First-principles data

* La3TaO7 [P-1]: GW (G0W0 from r²SCAN) calculated direct band gap 5.75 eV, spectral weight of the quasiparticle peak at the VBM 0.76, spectral weight of the quasiparticle peak at the CBM 0.80, calculated Eg^SOC 5.69 eV, calculated minimum vertical band gap in the presence of SOC 5.71 eV [experimental value: La3TaO7 (orthorhombic weberite, Cmcm): band gap = 4.6 eV]
* Sr2CeThP4 [P2/m, monoclinic]: HSE06 calculated direct band gap 1.03 eV, calculated Eg^SOC 0.97 eV, calculated minimum vertical band gap in the presence of SOC 0.99 eV
* Sr2RhIrGe2 [Ibam, orthorhombic]: r²SCAN+rVV10 main component Vzz of the EFG tensor at Ge 1.97 ×10²¹ V/m², asymmetry parameter of the electric field gradient at Ge 0.35, magnitude of the Ge quadrupole coupling constant 9.33 MHz, highest-frequency Ge NQR line 1.54 MHz
* Ag2GaGeS4 [I-4, tetragonal]: r²SCAN net spin moment 0.11 μB/atom
* PdAuF6 [P-1, triclinic]: r²SCAN hole effective mass at 15° from [1−11] 0.70 m_0, hole effective mass at 11° from [1−1−1] 6.3 m_0
* MgPt3Cu2 [Cmmm, orthorhombic]: r²SCAN spectral reflectance R(λ) at 450 nm 55 %, spectral reflectance R(λ) at 550 nm 56 %, spectral reflectance R(λ) at 633 nm 61 %, spectral reflectance R(λ) at 650 nm 62 %
* CaAg9Sn2 [R-3m, rhombohedral]: r²SCAN density of states at the Fermi level 0.34 per eV per atom
* ThNp3S4 [Cmmm]: r²SCAN calculated Eg^SOC 0.00 eV
* PbVF7 [P-1, triclinic]: r²SCAN+rVV10 calculated minimum vertical band gap in the presence of SOC 2.27 eV
* Hf2Pd9Te [P4/mmm, tetragonal]: r²SCAN formation energy -0.66 eV/atom
* Fe3V(PO4)4 [Pm]: r²SCAN+U formation energy -2.28 eV/atom
* Pt2InBi2 [P21/m]: r²SCAN density of states at the Fermi energy including spin-orbit interaction 0.38 per eV per atom